Within transition-state theory on r2SCAN+rVV10, the reaction MoF6 → MoF5* + F* (dissociative adsorption) on clean monoclinic HfO₂(-111) (1.31 nm² cell) (remark: this method missed its lab check on barriers; a higher saddle may lie on the way; a lower path may exist; the saddle covers only a later part of the step) is found to have a base-10 logarithm of the rate constant (s⁻¹) at 100 °C, with the start of the path as the reference state of 3.0, a base-10 logarithm of the rate constant (s⁻¹) at 200 °C, with the start of the path as the reference state of 4.8, a base-10 logarithm of the rate constant (s⁻¹) at 300 °C, with the start of the path as the reference state of 6.1 and a base-10 logarithm of the rate constant (s⁻¹) at 400 °C, with the start of the path as the reference state of 6.9.

Within transition-state theory on rev-vdW-DF2//r2SCAN+rVV10, the reaction O-SiH3* + H2O2 → O-SiH2(OH)* + H2O (oxidant's insertion; following O-H* + SiH3(NiPr2) → O-SiH3* + HNiPr2; the grafted Si is bonded to one O of the surface) on α-cristobalite SiO₂(101) with 4.9 Q3 silanols (single Si-OH) per nm² (1.63 nm² cell) (remark: not checked against measurements) is found to have a log10[k(300 °C)/s⁻¹], starting from an intermediate of -0.8 and a log10[k(400 °C)/s⁻¹], starting from an intermediate of 1.0.